1. Ge₂S₃F₂ (space group C222₁, No. 20): r²SCAN+rVV10 net magnetic moment μ 0.0 μ_B/atom
2. chalcopyrite MgGeSb₂: hybrid DFT (HSE06) calculated Eg^dir 0.93 eV